First-principles data

crystal, symmetry, system, experiment, theory, "lattice thermal conductivity along the c axis at room temperature (BTE, HSE06) [W/(m·K)]"
Co4Ga2O9, P-3c1, temperature: 300, -, HSE06, 27.77
SnZnCs2S4, C2/c, temperature: 300, -, HSE06, 0.33
InRbTe2, I4/mcm, temperature: 300, -, HSE06, 1.88
CsSrAsO3, P213, temperature: 300, -, HSE06, 0.62
2H-copper(I) aluminate, -, "temperature: 300, grain: 20", "CuAlO2 (delafossite, R-3m): thermal conductivity = 3.5 W/(m K) (298 K)", HSE06, 79.46
NbSbO5, Imma, temperature: 300, -, HSE06, 7.84
sodium cuprate(III), C2/m, temperature: 300, -, HSE06, 5.18
BeSiO3, Cc, "temperature: 300, grain: 20", -, HSE06, 28.79
CdBe4Te5, I-4m2, temperature: 300, -, HSE06, 5.95
Be2Zn7As6, P21, temperature: 300, -, HSE06, 2.12
Ta2Hf2CaSr2O12, P1, temperature: 300, -, HSE06, 2.66
LaAgZnTeO6, P21, temperature: 300, -, HSE06, 1.58